Computed values

tetragonal CaO4S in No. 88
functional: HSE06@PBE
theoretical smallest direct gap: 8.492 eV